Simulation summary

| Compound | Space group | Functional | Result |
|---|---|---|---|
| Ni₃O₆H₂ | P1̄ | r²SCAN+rVV10 | formation energy -1.0 eV atom⁻¹ |
| TiNi₂Na₂O₅ | P1̄ | r²SCAN+U | maximum local magnetic moment 1.65 μB; magnetisation μ_0M 0.00 T; lowest energy among non-FM spin configurations, referenced to FM -10 meV per magnetic atom |